{"compound": "Ba2GaFe3O8", "space_group": "P3", "method": "PBEsol", "remark": "not the ground state", "volume [Å³/atom]": 16.0}